Calculated properties

compound, symmetry, theory, remark, energy of mixing from HfTiS4 and HfTiSe4 in the C2/c structure [meV/atom]
ordered Hf₀.₅Ti₀.₅Se₀.₇₅S₁.₂₅, "P1, No. 1", HISS, doubtful: it includes the strain energy of another functional's geometry, 0.513
Hf2Ti2Se5S3, P1, HISS, doubtful: it includes the strain energy of another functional's geometry, 3.297